r2SCAN predicts that SrCu6P2 [P4/mmm] has a modulus of rigidity (G) of 34.6 GPa, an elastic modulus (E) of 91.1 GPa, a negative ratio of transverse to axial strain of 0.32, a volumetric mass density of 6.48 g/cc, a bulk modulus B of 83.2 GPa and a universal anisotropic index of 2.5.
r2SCAN+rVV10 gives tetragonal AgScTe$_2$ [P$\bar{4}$2$_1$m] an incompressibility of 54 GPa.